First-principles data

amorphous In-Ga-Zn-O (In:Ga:Zn = 3:2:1), metal atom (of those within 4 Å) whose 1s level changes most at an O vacancy (charge +2) | HSE06 on r2SCAN geometries (remark: such values missed their lab check; a learned potential made the glass; most sites include a lasting rearrangement of the glass) | mean absolute ⁶⁷Zn quadrupolar coupling constant C_Q over 9 sites where that atom is Zn 40.1 MHz | lower end of the range of ⁶⁷Zn C_Q magnitudes across 9 sites occupied by zinc 19.5 MHz | ⁶⁷Zn C_Q magnitude (max of 9 Zn sites) 50.1 MHz | SD (1σ) of abs(C_Q) for ⁶⁷Zn over 9 Zn sites 11.8 MHz | average absolute quadrupolar coupling constant C_Q of Zn-67, 4 sites bonded to 3 O 48.4 MHz | average absolute quadrupolar coupling constant C_Q of Zn-67, 4 sites bonded to 4 O 36.9 MHz